Simulation summary

According to r²SCAN, Ho₂Pt₆B [R-3m] has a plasma energy in r2SCAN of 3.56 eV, a resistivity at 300 K of a square wire 8 nm wide in r2SCAN of 49.7 μΩ cm, a phonon-limited resistivity at 77 K by Ziman's formula in r2SCAN of 7.47 μΩ cm, a Drude lifetime of the electrons at 300 K in r2SCAN of 11.8 fs, a rise of the phonon-limited resistivity with temperature at 300 K in r2SCAN of 0.344 % per K and a ratio of the highest to the lowest resistivity by direction in r2SCAN of 1.71.

At the r²SCAN level, Sc₃As₂ [Pnma] (remark: the magnetic order is undecided) shows a magnetic moment of 0.17 μB/atom.

At the r²SCAN level, Sc₂NiS [R-3m] shows a spin polarisation of the current, negative for the minority spin of 0.00 %, a lowest plasma frequency of any direction of 2.34 eV, a highest plasma frequency of any direction of 3.41 eV, a resistivity times mean free path of 17.0 10⁻¹⁶ Ω m², a resistivity times mean free path, along the best axis of 14.9 10⁻¹⁶ Ω m² and a resistivity times mean free path, along the worst axis of 24.1 10⁻¹⁶ Ω m².

According to r²SCAN, ThSc₂ [R-3m] has a formation energy of 0.03 eV/atom.